Calculated properties

Mn5Ta4V (space group P4/mmm) by optB88-vdW → DOS near EF (about ±0.2 eV) 0.297 states/eV per atom
K2Tl3 (space group I4/mmm) by r2SCAN+D3(BJ)-ATM (remark: doubtful) → DOS near EF (about ±0.2 eV) 0.180 states/eV per atom
Ti2ZrSe5Te (space group P3m1), -3% biaxial strain in the (0001) plane by r2SCAN+rVV10 → DOS near EF (about ±0.2 eV) 0.253 states/eV per atom, strain energy per atom 18.57 meV per atom, ⟨σ∥⟩ (tension positive) -4.016 GPa
blue gold (AuIn2), uniaxial strain ε = +1.5% along [111] by HISS → DOS near EF (about ±0.2 eV) 0.294 states/eV per atom, mean Fermi velocity ⟨vF⟩ 14.16 10⁵ m/s
La2PdCuSi4 (space group Amm2), on the lattice of La2NiCuSi4 by PBEsol+SOC → DOS near EF (about ±0.2 eV) 0.290 states/eV per atom
D023 MnPd3 (space group I4/mmm), +2% isotropic strain within the (100) plane by GGA-PBEsol → DOS near EF (about ±0.2 eV) 0.909 states/eV per atom, spin polarisation in the vicinity of the Fermi level -1.62 %, highest spin moment of any atom 3.882 Bohr magnetons, strain energy per atom 4.541 meV per atom, ⟨σ∥⟩ (tension positive) 2.700 GPa; vs lab value: unstrained MnPd3 (tetragonal, I4/mmm): ordered moment 4.1 μB (for Mn, 77 K)
Ca3TaO6 (space group C2/m), +3% biaxial strain in the (100) plane by GGA-PBEsol → DOS near EF (about ±0.2 eV) 0.917 states/eV per atom, strain energy per atom 14.00 meV per atom, ⟨σ∥⟩ (tension positive) 5.689 GPa
C3Zr4 (space group R-3m) by rVV10 → DOS near EF (about ±0.2 eV) 0.359 states/eV per atom
Nb2Co3Cu (space group R-3m), -1% biaxial strain in the (10-10) plane by HSE → DOS near EF (about ±0.2 eV) 0.544 states/eV per atom, strain energy per atom 3.653 meV per atom, ⟨σ∥⟩ (tension positive) -4.636 GPa
germanium antimonide (space group R3m), cell parameters taken from SiSb by HSE → DOS near EF (about ±0.2 eV) 0.036 states/eV per atom
PdPt5Ta4 (space group P4/mmm), +4.5% axial strain along [100] at fixed cross-section by r²SCAN → DOS near EF (about ±0.2 eV) 0.691 states/eV per atom, tension-positive uniaxial stress 13.92 GPa
Ru4Ti5W (space group P4/mmm) by GGA-PBEsol → DOS near EF (about ±0.2 eV) 0.488 states/eV per atom, Hill shear modulus 107.0 GPa, VRH Young's modulus 277.6 GPa, C11 403.5 GPa, C12 150.3 GPa, C13 134.3 GPa
gold monosulfide (space group Fm-3m) by HSE06+D3(BJ) → DOS near EF (about ±0.2 eV) 0.360 states/eV per atom, mean Fermi velocity ⟨vF⟩ 12.04 10⁵ m/s
AsSbSc2 (space group R-3m) by LDA → DOS near EF (about ±0.2 eV) 0.197 states/eV per atom, mean Fermi velocity ⟨vF⟩ 6.320 10⁵ m/s
BiPb2Se6Ti (space group R-3), -3% isotropic strain within the (0001) plane by MS1 → DOS near EF (about ±0.2 eV) 0.432 states/eV per atom
SbScSeTe2 (space group R-3m) by SCAN → DOS near EF (about ±0.2 eV) 0.143 states/eV per atom